Calculated properties

When a Pd(Hf) center in monoclinic hafnium oxide (space group No. 14) (net spin 1 μB at charge +1 and 0 μB at charge 0) is calculated with DD-r²SCAN (remark: the host also self-traps holes; such values missed their lab check), the vertical photoionization energy (hole release from charge +1) is 2.09 eV. When Ag₂SrGe₂ (space group No. 139) ((111) top surface, current in that plane and perpendicular to [1-10], single crystal with fully diffuse surfaces) is calculated with r²SCAN + a Boltzmann size-effect model (remark: not checked against measurements; its bulk resistivity comes from a calculation that missed its lab check), the square-wire resistivity at 295 K (5 nm wide) is 32.8 μΩ cm, the square-wire resistivity at 295 K (10 nm wide) is 21.1 μΩ cm and the square-wire resistivity at 295 K (20 nm wide) is 15.3 μΩ cm. When an O atom (bonded to 1 In, 1 Ga and 2 Zn; 3.52 Å from the defect) at an O vacancy (charge 0; the missing O was bonded to 2 In and 1 Zn; nearest metals Zn at 1.7 Å, In at 1.8 Å, In at 2.2 Å, Zn at 2.7 Å and Zn at 3.1 Å) in non-crystalline InGaZnO₄ is calculated with r2SCAN meta-GGA (remark: such values missed their lab check; a learned potential made the glass), the quadrupole coupling C_Q of ¹⁷O is -2.83 MHz and the field-gradient asymmetry η is 0.82. We ran PBEsol on HSE06 geometries on vanadium (V, which isn't a vacancy) on Si's site in diamond cubic Si (space group Fd-3m) (charge -1, spin 1, about Td symmetry, nucleus: Si with 4 Si at 2.34 to 2.36 Å, 3.88 Å from the atom with the most spin, mean of 12 alike) and found that its net spin on the atom (in its Voronoi cell) is 0.006 electrons. When F adsorbed on clean Mo(100), coverage 20.2 nm⁻² (0.79 nm² cell) is calculated with r²SCAN+rVV10 (remark: a rebuilt layer, which a real surface needn't reach; r2SCAN+rVV10's magnetism here may be an artefact), the mean Bader charge before the modification (surface Mo bonded to 1 F of the added atoms) is 0.05 e, the mean Bader charge after the modification (surface Mo bonded to 1 F of the added atoms) is 0.19 e, the mean length of the intact back bonds to Mo before the modification (surface Mo bonded to 1 F of the added atoms) is 2.700 Å and the mean length of the intact back bonds to Mo after the modification (surface Mo bonded to 1 F of the added atoms) is 2.755 Å. When AlCl on Cu(111) is calculated with rev-vdW-DF2 (remark: this method missed its lab check), the adsorption energy (negative if bound) is -2.14 eV and the formation energy (against Al(s), HCl(g) and H2(g)) is -1.75 eV. When a Feᵢ center in B3 aluminum arsenide (neutral, 2 unpaired electrons, 1e20 defects/cm³) is calculated with r²SCAN + T-matrix and Boltzmann transport (remark: this method missed its lab check; leaves out scattering by the defect's spin or reorientation), the reduction of the lattice thermal conductivity at 300 K is 50 % and the added thermal resistivity at 300 K is 9.9 m K/kW. When the gas-phase dissociation OsCp2 → OsCp + Cp is calculated with PBE0-D3(BJ)//ωB97X-D3(BJ) (remark: not checked against measurements; a structure keeps a stray imaginary mode), the bond dissociation energy at 0 K is 6.66 eV. When the reaction C3H8(g) → CH(CH3)2* + H* (dissociative adsorption) at two neighbouring atoms of a step's edge (bare C and bare C) on H-precovered 4H-SiC(0001) surface with bilayer steps, bare only where the reaction needs open sites (2.62 nm² cell) is calculated with r²SCAN+rVV10, the zero-point correction to the activation barrier (from the adsorbed state) is -0.17 eV, the zero-point correction to the transition-state energy (relative to the separated reactants) is -0.18 eV, the zero-point correction to the adsorption energy before reaction is -0.01 eV and the zero-point correction to the reaction energy (from the separated reactants to the product) is 0.02 eV. When isopropoxodimethylaluminium adsorbed on a full inhibitor layer of bis(dimethylamino)dimethylsilane (bound by SiMe2(NMe2)2 + H* → SiC4H12N* + C2H7N; 2.1 per nm²), less one molecule per cell, on a-SiO₂ slab with 4.1 surface OH per nm² (1.45 nm² cell) is calculated with rev-vdW-DF2//r²SCAN+rVV10 (remark: not checked against measurements; one patch of a glass that a learned potential made; the reference layer relaxed to a lower form; the slab has a lower form), the molecular adsorption energy (negative if bound) is -1.41 eV. When the (Mg(Si)–Hᵢ) defect complex in β-silicon nitride (charge 0, spin 1/2, about Cs symmetry, nucleus: Si with 4 N at 1.71 to 1.73 Å, 1.73 Å from the atom with the most spin) is calculated with DD-PBE0 on HSE06 geometries, the net spin on the atom (in its Voronoi cell) is 0.006 electrons. We ran HSE06 hybrid DFT on a Cu(Zn) center in wurtzite zinc oxide (space group No. 186) (charge 0, spin 1/2, about Cs symmetry, nucleus: O with 3 Zn at 1.96 to 1.97 Å and 1 Cu at 2.01 Å, 2.01 Å from the atom with the most spin) (remark: its structure isn't quite that of the measured centre) and found that its principal ¹⁷O hyperfine value (smallest in size) is -0.49 MHz, its principal ¹⁷O hyperfine value (middle in size) is 0.56 MHz, its principal ¹⁷O hyperfine value (largest in size) is -12.4 MHz and its core-polarization part of the isotropic ¹⁷O hyperfine coupling is 2.92 MHz. When the elementary step cyclo[CH(O)CH₂CH₂CHCHCH]* → 1,3-CHD* + O* over Ru(101̄5) (chd: 1,3-cyclohexadiene) is calculated with RPBE//rev-vdW-DF2 (remark: not checked against measurements), the reaction energy (each species adsorbed separately) is -1.57 eV. We ran harmonic transition-state theory on optB88-vdW//rev-vdW-DF2 on CCCC(C)O_ads → CCCCC_ads + O_ads on aluminum-terminated theta-phase CuAl₂(001) (remark: the same calculation in rev-vdW-DF2 missed its lab check on barriers; the surface itself rearranges) and found that its log10 of the forward rate constant in s⁻¹ (200 °C) is 7.2, its log10 of the forward rate constant in s⁻¹ (300 °C) is 8.3, its log10 of the forward rate constant in s⁻¹ (400 °C) is 9.0 and its log10 of the backward rate constant in s⁻¹ (300 °C, per site at unit coverages) is -5.6. We ran ωB97M-V/SMD//B3LYP-D4 with no outer waters on [Ti(OH)₃(H₂O)₃]⁰(aq) (octahedral, doublet) and found that its HOMO energy is -7.433 eV, its LUMO energy (may be a diffuse state) is 0.562 eV, its continuum solvation energy is -179.2 kJ/mol and its dipole moment is 8.62 D. When Sc on the Al site at the coincidence interface between Al₃Sc(111) and Ta-terminated TaN(0001) in the WC structure (one antisite atom per 0.87 nm², matched at 1:4 surface cells, rotated by 0°, TaN strained by -1.6% and -1.6%) is calculated with r2SCAN meta-GGA (remark: this method missed its lab check; an idealized interface, with no sites tried inside the TaN; the host has moments that may be an artifact; the conductor would break within itself first), the Rice-Wang change in the work of separation per antisite atom (negative if embrittling) (antisite atom on the Al3Sc fracture surface) is -0.82 eV and the change in the work of separation per area (antisite atom on the Al3Sc fracture surface) is -0.15 J/m². We ran harmonic transition-state theory on rev-vdW-DF2 on the surface reaction Co(CH₃N(CH₂)CH₂CH₂N(CH₃)CH₃)Cl₂(ads) → CoCl₂(ads) + CH₃N(CH₂)CH₂CH₂N(CH₃)CH₃(ads) on CoSi(100), Co/Si-terminated (remark: this method missed its lab check on barriers; no saddle, as the path falls straight to the products) and found that its log10 of the forward rate constant in s⁻¹ (200 °C) is 12.5, its log10 of the forward rate constant in s⁻¹ (300 °C) is 12.6, its log10 of the forward rate constant in s⁻¹ (400 °C) is 12.7 and its log10 of the backward rate constant in s⁻¹ (300 °C, per site at unit coverages) is 9.7. We ran r2SCAN meta-GGA on an O atom (bonded to 2 In and 1 Ga; 3.47 Å from the defect) at an O vacancy holding one H (charge -1; as H on metal; the missing O was bonded to 2 In and 1 Ga; nearest metals Ga at 1.5 Å, In at 1.7 Å, In at 2.3 Å, Ga at 3.8 Å and In at 3.9 Å) in amorphous 2:1:1 indium-gallium-zinc oxide (remark: not checked against measurements; a learned potential made the glass; metals trap two of the electrons, and in HSE06 such forms are almost never as stable as charge +1; without the cell's charged background, about 0.2 eV higher per unit of positive charge; with the core hole its sign may differ) and found that its initial-state O 1s binding-energy shift (relative to its element's mean in the defect-free film) is -0.06 eV and its initial-state O 1s binding-energy shift (relative to the same atom without the defect) is 0.05 eV. We ran TASK on interstitial H near the interface of Al2O3 on Al0.25Ga0.75N(0001) (1.2 Å into the amorphous Al2O3 from interface 1, the Ga face, (0001), of Al0.25Ga0.75N against Al2O3, bonded to 1 O at charge +1, bonded to 1 Al at charge -1) (remark: one site in one model; shallow levels aren't counted; its depth differs with its charge) and found that its stable charge with the Fermi level at the VBM of Al0.25Ga0.75N is 1 e and its stable charge with the Fermi level at the CBM of Al0.25Ga0.75N is -1 e. We ran RPBE//rev-vdW-DF2 on adsorbed O₂ on the iridium (111) surface already bearing 1.2 methylcyclopentadienyl groups per square nanometer (1.61 nm² cell) (remark: the same calculation in rev-vdW-DF2 missed its lab check on clean surfaces; the clean surface's cell may differ in width) and found that its change in adsorption energy from the clean surface (positive if weaker) is -0.06 eV. We ran r2SCAN meta-GGA on Zn₁₂Lu (space group No. 139) (r2SCAN structure) and found that its ballistic conductance per area (across the (001) plane) is 0.599 ×10¹⁵ S/m², its ballistic conductance per area (across the (100) plane) is 0.394 ×10¹⁵ S/m², its ballistic conductance per area (across the (110) plane) is 0.413 ×10¹⁵ S/m², its ballistic conductance per area (across the (101) plane) is 0.557 ×10¹⁵ S/m² and its ballistic conductance per area (across the (111) plane) is 0.530 ×10¹⁵ S/m². We ran RPBE on rescaled rev-vdW-DF2 geometries on Pt(111) with subsurface interstitial N (2.1 N atoms/nm², most stable site 2.15 to 4.3 Å deep) (remark: the same calculation in rev-vdW-DF2 missed its lab check on pure metals) and found that its absorption energy (N taken from gaseous NH3 minus 3/2 H2, negative if exothermic) is 2.97 eV and its energy relative to N on the surface is 1.65 eV. When gaseous Si(tBu)F3 (name: (tert-butyl)trifluorosilane) is calculated with ωB97M-V without VV10//ωB97X-D3(BJ) (remark: not checked against measurements), the mean static electronic polarizability is 10.7 Å³. We ran r²SCAN+rVV10 on monoclinic ZrO₂, space group P21/c, with La on 6.25% and Ta on 6.25% of cation sites (clamped to the polar phase's (001) plane at -2% biaxial strain, in its own lowest orientation, one quasi-random Zr28La2Ta2O64 cell) and found that its effective coordination number of La is 6.6, its mean bond length of La is 2.334 Å, its effective coordination number of Zr is 6.6, its mean bond length of Zr is 2.126 Å, its effective coordination number of Ta is 6.4 and its mean bond length of Ta is 2.029 Å. We ran DFT-LDA on polar orthorhombic (Pca21) ZrO2 with Zn on 3.12% of the cation sites and compensating vacancies on 1.56% of the O sites ((111) film at 0% biaxial strain, one quasi-random Zr31ZnO63 cell, single domain, axis 1 the long one and 3 along the polarization as counted from fluorite) (remark: not checked against measurements) and found that its elastic constant C44 is 79 GPa, its elastic constant C55 is 82 GPa and its elastic constant C66 is 116 GPa. When the gas-phase dissociative electron attachment e⁻ + ZrCl3(OCH2CF3) → ZrCl2(OCH2CF3) + Cl⁻ is calculated with PBE0-D3(BJ)//ωB97X-D3(BJ) (remark: not checked against measurements), the thermochemical threshold energy at 0 K is 1.41 eV. We ran r2SCAN meta-GGA on Al on the W site at the (114)[11̄0] symmetric tilt grain boundary in C11b WSi₂ (one solute atom per 0.82 nm²) (remark: not checked against measurements) and found that its Rice-Wang change in the work of separation per solute atom (negative if embrittling) (solute at its most stable site on either fracture surface) is -1.77 eV, its change in the work of separation per area (solute at its most stable site on either fracture surface) is -0.35 J/m² and its free-surface segregation energy from a substitutional site in bulk WSi2 (negative if bound) (solute at its most stable site on either fracture surface) is -3.79 eV. We ran DD-r²SCAN on the (V(O)–V(Si)) defect complex in zircon-type ZrSiO₄ (in its lowest form at each charge) (remark: not checked against measurements) and found that its transition level above valence band (-2/-3) is 6.44 eV, its pressure coefficient of the transition level's height above the valence band (-2/-3) is 16 meV/GPa and its pressure coefficient of the transition level's depth below the conduction band (-2/-3) is 11 meV/GPa. We ran r2SCAN meta-GGA on a Ga atom (bonded to 5 O at 1.86 to 2.05 Å) in indium gallium oxide (amorphous, 1 In per 1 Ga) (defect-free, quenched sample 3) (remark: such values missed their lab check; a learned potential made the glass) and found that its quadrupole coupling C_Q of ⁷¹Ga is -18.2 MHz and its field-gradient asymmetry η is 0.67. When CoSi2 (space group Fm-3m) (fluorite-type structure, under a constant hydrostatic pressure of 4 GPa, in tension along [111], other stresses relaxed, stress and strain counted from the hydrostatic state) is calculated with r2SCAN meta-GGA (remark: the structure may change to another form before the highest stress), the strain enthalpy (at 9.4% tensile strain) is 65.8 meV/atom, the strain enthalpy (at 10% tensile strain) is 72.2 meV/atom, the strain enthalpy (at 12.5% tensile strain) is 100.6 meV/atom, the strain enthalpy (at 15% tensile strain) is 137.6 meV/atom, the strain enthalpy (at 17.5% tensile strain) is 182.6 meV/atom and the strain enthalpy (at 20% tensile strain) is 234.1 meV/atom. We ran PBE0-D3(BJ)//ωB97X-D3(BJ) on e + IrOCl → Cl + IrO+ + 2e (dissociative ionization, gas phase) (remark: not checked against measurements) and found that its thermochemical threshold energy at 0 K is 13.27 eV. We ran scalar-relativistic CCSD(T) on the Co–Co pair (neutral atoms, isolated) (lowest electronic state found, relative to the separate atoms) (remark: not checked against measurements) and found that its interaction energy (1.2 Å apart) is 22.39 eV, its interaction energy (1.3 Å apart) is 13.00 eV, its interaction energy (1.4 Å apart) is 7.667 eV, its interaction energy (1.5 Å apart) is 4.022 eV, its interaction energy (1.6 Å apart) is 1.869 eV and its interaction energy (1.8 Å apart) is 0.037 eV.